DFT results

r2SCAN+rVV10 run on H-Si(110) surface with each top Si atom singly terminated, etch step (*Si)(*SiH)2Si• + HBr(g) → (*Si)(*SiH)2SiBr + H(g) (the dangling bond taking Br from HBr), cell area 1.25 nm² (remark: its k-points omit Γ, so the gap may be too wide) finished: highest occupied level of the slab (before the step, relative to vacuum) = -5.07 eV, lowest unoccupied level of the slab (before the step, relative to vacuum) = -3.87 eV, highest occupied level of the slab (after the step, with any gaseous product gone, relative to vacuum) = -5.47 eV, lowest unoccupied level of the slab (after the step, with any gaseous product gone, relative to vacuum) = -3.39 eV
LAK on r2SCAN geometries run on amorphous Ga₂O₃, O atom (bonded to 4 Ga; to 3 Ga without the defect; 3.77 Å from the defect) at an O vacancy with one H 2.4 Å away (charge -1; as H on metal; the missing O was bonded to 4 Ga; the metals nearest to the vacant site are Ga at 1.2 Å, Ga at 1.5 Å, Ga at 3.2 Å, Ga at 3.4 Å and Ga at 3.4 Å) (remark: such values missed their lab check; a learned potential made the glass; metals trap two of the electrons) finished: quadrupole coupling C_Q of ¹⁷O = 2.59 MHz
rev-vdW-DF2 run on Cl-transfer step Al(CH₃CH(CH₂)CH₃)3* + CuCl* → Al(CH₃CH(CH₂)CH₃)3Cl* + Cu* on Al/Cu-terminated η2-CuAl(001) (b < c < a axis setting) (remark: this method missed its lab check; a pose with a barely broken bond is lower; only an estimate, as no saddle converged) finished: activation barrier from the separately adsorbed reactants = 1.66 eV
rev-vdW-DF2 run on AlN(10-10), with one NH2 on each top Al and one H on each top N, band of the bend of NH bonded to three Al (the highest in wavenumber of 4 such; one mode per cell) at the reacting site after the step N-H* + HfCl4 → N-HfCl3* + HCl, 0.9 nm² cell (remark: not checked against measurements; the product may have lower forms) finished: infrared intensity (per cell, field normal to the surface) = 0.1 km/mol
r2SCAN ΔSCF run on amorphous In-Zn mixed oxide with a molar In-to-Zn ratio of 5:1, In atom (neighbours O at 2.12, 2.15, 2.19, 2.21, 2.32 and 2.37 Å; nearest metal Zn at 2.99 Å), non-defective cell, melt-quench realization 4 (remark: not checked against measurements; a learned potential made the glass) finished: core-level In 3d binding-energy shift (relative to its element's mean in the defect-free film) = 0.08 eV
r2SCAN+rVV10 run on tetragonal P42/nmc Hf₀.₅Zr₀.₅O₂ co-doped with Al on 6.25% of cation sites and H on 3.12% of anion sites, stress-free, Hf₁₅Zr₁₅Al₂O₆₂H₂ SQS supercell, one configuration (remark: the tetragonal cell is distorted, and is tetragonal only on average; the cell is held, and may deform if free) finished: mean Born effective charge of Al = 3.25 e, mean Born effective charge of Hf = 5.19 e, mean Born effective charge of Zr = 5.28 e, mean Born effective charge of O = -2.61 e, mean Born effective charge of H = -0.98 e
DFT (PBEsol) run on RuAl(110)-supported Zn_3 cluster (bare support), energetically preferred 3D or upright adsorption geometry finished: shortest Zn-Zn distance within the cluster = 2.54 Å, shortest distance to a surface Ru atom = 2.49 Å, net Bader charge on the cluster = 0.21 e, net Hirshfeld spin moment on the cluster = 0.0 μB, adhesion energy against the free cluster frozen in this shape (positive if bound) = 4.34 eV
hybrid DFT (HSE06) run on C on Si's site near the interface of nitrided SiO2 on the polar faces of 4H-SiC, 5.6 Å into the amorphous SiO2 from interface 2, the C face, (000-1), of 4H-SiC against nitrided SiO2, at a site bonded to 4 O, Fermi level at the VBM of 4H-SiC, against graphite and Si (remark: one site in one model; not checked against measurements) finished: formation energy (charge 0) = 6.97 eV
DD-PBE0 on HSE06 geometries run on HfZrO₄ (#7), Rh_Hf, polar orthorhombic phase, Hf and Zr in alternate (001) planes, charge +1, spin 1, about C1 symmetry, nucleus: Zr with 7 O at 2.06 to 2.28 Å, 3.64 Å from the atom with the most spin (remark: hardly checked against measurements for such a metal; the isotropic part is numerically unsure by about 3 MHz; the isotropic part lacks core polarization) finished: isotropic ⁹¹Zr hyperfine coupling a = -4.94 MHz
HISS run on monoclinic ZrO₂ (#14), Ga_Zr, overall spin moment 2 μB when the defect charge is +1, 1 μB when it is 0, metastable arrangement when it is 0 (remark: the same atoms are lower as another defect; the host also self-traps holes; such values missed their lab check) finished: vertical photoionization energy (hole release from charge +1) = 2.80 eV
harmonic transition-state theory on RPBE//rev-vdW-DF2 run on CH₂CH* dissociation into CH₂* and CH* on Rh(100) finished: log10 of the forward rate constant in s⁻¹ (200 °C) = 1.9, log10 of the forward rate constant in s⁻¹ (300 °C) = 3.9, log10 of the forward rate constant in s⁻¹ (400 °C) = 5.3, log10 of the backward rate constant in s⁻¹ (300 °C, per site at unit coverages) = 0.0
r2SCAN molecular dynamics run on hydroxylated monoclinic-HfO₂(-111) carrying 2.3 terminal and 2.3 bridging OH/nm², after 4.6/nm² substitutions of F for OH, one impact of a neutral 50 eV Ar atom, incident along the surface normal, aim point 0.1 Å from the topmost Hf, trajectory 1.88 Å from F (0.6 Å above the top) and 0.10 Å from Hf (0.4 Å below the top), T = 0 K, depth measured down from the topmost host atom (negative above) (remark: the pseudopotentials make the closest collision's repulsion too high; one trajectory, not a mean) finished: kinetic energy of the slab (at 26.8 fs) = 23.60 eV, kinetic energy of the slab (at 33.7 fs) = 25.72 eV, kinetic energy of the slab (at 40.1 fs) = 23.33 eV, kinetic energy of the slab (at 46.4 fs) = 21.82 eV, kinetic energy of the slab (at 86.7 fs) = 11.01 eV, kinetic energy of the slab (at 422.5 fs) = 8.33 eV